Within HSE06, Ag7Al7F32MgRu (P1) (remark: with a line 90% as strong at 601 cm⁻¹) is found to have a strongest infrared line in HSE06 of 316 cm⁻¹.

Within r2SCAN+rVV10, AgInMg2S4 (I-42m) is found to have a magnetic moment of 0.00 μB/atom.

Within HSE06, Mg2O9Sc2Sn2 (P-3) is found to have a formation energy of -2.63 eV/atom.

MgSe (P6_3/mmc) was studied in r²SCAN, where its volume equals 20.4 Å³/atom.

Within LAK, Ba24Ca47P46Si3 (P31m) is found to have a density of 2.96 g/cm³ and an energy above competing phases of 35 meV/atom.

Within the study of doping limits (r2SCAN, against HSE06's band edges), body-centered tetragonal OZn is found to have a p-type doping limit above the valence-band top of 0.30 eV and a n-type doping limit below the conduction-band bottom of -1.79 eV.

Ag6F36Mn5Po (P1) was studied in r2SCAN+U (remark: the magnetic order is undecided), where its magnetic moment equals 0.23 μB/atom.

Within r²SCAN, Co3Ga2Ni (P4/mmm) is found to have a magnetic moment of 0.88 μB/atom.